Simulation summary

- YNbRh2Sb2 (space group Pmn21), electrons: r2SCAN + spin-orbit coupling (remark: The undoped crystal's own electrons and holes change the coefficient by 10 μV/K or more up to 10¹⁸ per cm³ at 600 K and up to 10¹⁹ at 900 K, and the second set's often at heavier doping and lower temperature too. Those values hang on the gap, and on giving electrons and holes the same relaxation time. HSE06 gives these bands a gap of 1.07 eV) thermoelectric power at 600 K and a carrier density of 1e+18 cm⁻³ -612 μV K⁻¹, thermoelectric power at 600 K and a carrier density of 1e+19 cm⁻³ -430 μV K⁻¹, thermoelectric power at 600 K and a carrier density of 1e+20 cm⁻³ -241 μV K⁻¹, thermoelectric power at 600 K and a carrier density of 1e+21 cm⁻³ -86 μV K⁻¹
- alpha-zirconium sulfate, electron transport: HSE06 + spin-orbit coupling thermoelectric power at 600 K and a carrier density of 1e+18 cm⁻³ -731 μV K⁻¹, thermoelectric power at 600 K and a carrier density of 1e+19 cm⁻³ -533 μV K⁻¹, thermoelectric power at 600 K and a carrier density of 1e+20 cm⁻³ -335 μV K⁻¹, thermoelectric power at 600 K and a carrier density of 1e+21 cm⁻³ -139 μV K⁻¹
- hexagonal tungsten disilicide (space group P6222), electron transport: HSE06 + spin-orbit coupling thermoelectric power at 600 K and a carrier density of 1e+18 cm⁻³ -177 μV K⁻¹, thermoelectric power at 600 K and a carrier density of 1e+19 cm⁻³ -407 μV K⁻¹, thermoelectric power at 600 K and a carrier density of 1e+20 cm⁻³ -254 μV K⁻¹, thermoelectric power at 600 K and a carrier density of 1e+21 cm⁻³ -124 μV K⁻¹
- rhombohedral Zn5TeSe4 (space group R3m), electron transport: r2SCAN + spin-orbit coupling (remark: The undoped crystal's own electrons and holes change the coefficient by 10 μV/K or more up to 10¹⁸ per cm³ at 900 K, and the second set's often at heavier doping and lower temperature too. Those values hang on the gap, and on giving electrons and holes the same relaxation time. r2SCAN usually makes a gap too narrow. HSE06 gives these bands a gap of 1.17 eV) thermoelectric power at 600 K and a carrier density of 1e+18 cm⁻³ -320 μV K⁻¹, thermoelectric power at 600 K and a carrier density of 1e+19 cm⁻³ -144 μV K⁻¹, thermoelectric power at 600 K and a carrier density of 1e+20 cm⁻³ -45 μV K⁻¹
- monoclinic Zr2SeS3 (space group C2/m), holes: r2SCAN + spin-orbit coupling (remark: The undoped crystal's own electrons and holes change the coefficient by 10 μV/K or more up to 10¹⁹ per cm³ at 900 K, and the second set's often at heavier doping and lower temperature too. Those values hang on the gap, and on giving electrons and holes the same relaxation time. r2SCAN usually makes a gap too narrow. HSE06 gives these bands a gap of 1.26 eV) thermoelectric power at 600 K and a carrier density of 1e+18 cm⁻³ 640 μV K⁻¹, thermoelectric power at 600 K and a carrier density of 1e+19 cm⁻³ 445 μV K⁻¹, thermoelectric power at 600 K and a carrier density of 1e+20 cm⁻³ 258 μV K⁻¹, thermoelectric power at 600 K and a carrier density of 1e+21 cm⁻³ 91 μV K⁻¹
- tetragonal Ag6SiO4(SeO4) (space group I41/amd), electron transport: HSE06 + spin-orbit coupling thermoelectric power at 600 K and a carrier density of 1e+18 cm⁻³ -513 μV K⁻¹, thermoelectric power at 600 K and a carrier density of 1e+19 cm⁻³ -318 μV K⁻¹, thermoelectric power at 600 K and a carrier density of 1e+20 cm⁻³ -138 μV K⁻¹
- rhombohedral Mg2P2Se6 (space group R-3), holes: r2SCAN + spin-orbit coupling thermoelectric power at 600 K and a carrier density of 1e+18 cm⁻³ 686 μV K⁻¹, thermoelectric power at 600 K and a carrier density of 1e+19 cm⁻³ 488 μV K⁻¹, thermoelectric power at 600 K and a carrier density of 1e+20 cm⁻³ 290 μV K⁻¹, thermoelectric power at 600 K and a carrier density of 1e+21 cm⁻³ 101 μV K⁻¹
- SrHfSi3O9 (space group P-6c2), holes: r2SCAN + spin-orbit coupling thermoelectric power at 600 K and a carrier density of 1e+18 cm⁻³ 767 μV K⁻¹, thermoelectric power at 600 K and a carrier density of 1e+19 cm⁻³ 569 μV K⁻¹, thermoelectric power at 600 K and a carrier density of 1e+20 cm⁻³ 370 μV K⁻¹, thermoelectric power at 600 K and a carrier density of 1e+21 cm⁻³ 174 μV K⁻¹
- xenotime-type holmium arsenate, electron transport: hybrid DFT (HSE06) thermoelectric power at 600 K and a carrier density of 1e+18 cm⁻³ -479 μV K⁻¹, thermoelectric power at 600 K and a carrier density of 1e+19 cm⁻³ -284 μV K⁻¹, thermoelectric power at 600 K and a carrier density of 1e+20 cm⁻³ -114 μV K⁻¹
- monoclinic TlVO2(SO4)·3H2O (space group P21), electron transport: r2SCAN + spin-orbit coupling (remark: The electrons are so heavy that they may hop rather than move in bands, which the calculation assumes) thermoelectric power at 600 K and a carrier density of 1e+18 cm⁻³ -788 μV K⁻¹, thermoelectric power at 600 K and a carrier density of 1e+19 cm⁻³ -590 μV K⁻¹, thermoelectric power at 600 K and a carrier density of 1e+20 cm⁻³ -391 μV K⁻¹, thermoelectric power at 600 K and a carrier density of 1e+21 cm⁻³ -188 μV K⁻¹
- tetragonal Cs3Ta(O2)4 (cesium tetraperoxotantalate) (space group I-42m), holes: r2SCAN + spin-orbit coupling (remark: The holes are so heavy that they may hop rather than move in bands, which the calculation assumes) thermoelectric power at 600 K and a carrier density of 1e+18 cm⁻³ 824 μV K⁻¹, thermoelectric power at 600 K and a carrier density of 1e+19 cm⁻³ 626 μV K⁻¹, thermoelectric power at 600 K and a carrier density of 1e+20 cm⁻³ 427 μV K⁻¹, thermoelectric power at 600 K and a carrier density of 1e+21 cm⁻³ 229 μV K⁻¹
- rhombohedral HfNb3O6 (space group R-3), holes: r2SCAN + spin-orbit coupling (remark: The undoped crystal's own electrons and holes change the coefficient by 10 μV/K or more up to 10¹⁸ per cm³ at 900 K, and the second set's often at heavier doping and lower temperature too. Those values hang on the gap, and on giving electrons and holes the same relaxation time. r2SCAN usually makes a gap too narrow. HSE06 gives these bands a gap of 2.00 eV) thermoelectric power at 600 K and a carrier density of 1e+18 cm⁻³ 708 μV K⁻¹, thermoelectric power at 600 K and a carrier density of 1e+19 cm⁻³ 509 μV K⁻¹, thermoelectric power at 600 K and a carrier density of 1e+20 cm⁻³ 312 μV K⁻¹, thermoelectric power at 600 K and a carrier density of 1e+21 cm⁻³ 122 μV K⁻¹
- orthorhombic BaAg2GeSe4 (space group I222), electron transport: r2SCAN + spin-orbit coupling (remark: The undoped crystal's own electrons and holes change the coefficient by 10 μV/K or more up to 10¹⁸ per cm³ at 600 K and up to 10¹⁹ at 900 K, and the second set's often at heavier doping and lower temperature too. Those values hang on the gap, and on giving electrons and holes the same relaxation time. r2SCAN usually makes a gap too narrow. HSE06 gives these bands a gap of 0.93 eV) thermoelectric power at 600 K and a carrier density of 1e+18 cm⁻³ -376 μV K⁻¹, thermoelectric power at 600 K and a carrier density of 1e+19 cm⁻³ -308 μV K⁻¹, thermoelectric power at 600 K and a carrier density of 1e+20 cm⁻³ -141 μV K⁻¹, thermoelectric power at 600 K and a carrier density of 1e+21 cm⁻³ -63 μV K⁻¹
- tetragonal DyPt3B (space group P4mm), holes: hybrid DFT (HSE06) thermoelectric power at 600 K and a carrier density of 1e+18 cm⁻³ 3 μV K⁻¹, thermoelectric power at 600 K and a carrier density of 1e+19 cm⁻³ 3 μV K⁻¹, thermoelectric power at 600 K and a carrier density of 1e+20 cm⁻³ 3 μV K⁻¹, thermoelectric power at 600 K and a carrier density of 1e+21 cm⁻³ 4 μV K⁻¹
- hexagonal Tm2NiAs2 (space group P63/mmc), holes: hybrid DFT (HSE06) thermoelectric power at 600 K and a carrier density of 1e+18 cm⁻³ -22 μV K⁻¹, thermoelectric power at 600 K and a carrier density of 1e+19 cm⁻³ -21 μV K⁻¹, thermoelectric power at 600 K and a carrier density of 1e+20 cm⁻³ -19 μV K⁻¹, thermoelectric power at 600 K and a carrier density of 1e+21 cm⁻³ 3 μV K⁻¹
- orthorhombic PtSnS (space group Pca21), holes: HSE06 + spin-orbit coupling thermoelectric power at 600 K and a carrier density of 1e+18 cm⁻³ 661 μV K⁻¹, thermoelectric power at 600 K and a carrier density of 1e+19 cm⁻³ 464 μV K⁻¹, thermoelectric power at 600 K and a carrier density of 1e+20 cm⁻³ 273 μV K⁻¹, thermoelectric power at 600 K and a carrier density of 1e+21 cm⁻³ 104 μV K⁻¹